Task: estimate the G0W0@ωB97X-D3(BJ)//ωB97X-D3(BJ) result for gaseous BCl(NMe3) (name: chloro(trimethylamine)boron).
Answer: binding energy of occupied level 1 (counted from the highest, with levels of like energy grouped) 6.8 eV, binding energy of occupied level 2 (counted from the highest, with levels of like energy grouped) 11.2 eV, binding energy of occupied level 3 (counted from the highest, with levels of like energy grouped) 11.5 eV, binding energy of occupied level 4 (counted from the highest, with levels of like energy grouped) 12.4 eV, binding energy of occupied level 5 (counted from the highest, with levels of like energy grouped) 14.1 eV and binding energy of occupied level 6 (counted from the highest, with levels of like energy grouped) 14.4 eV